* FeCo₃B₂ (Fmm2): DFT (PBEsol) (remark: doubtful: the cell and its end members may not have kept one structure) alloy formation enthalpy from the I4/mcm parent compounds Fe₂B and Co₂B 2.211 meV/atom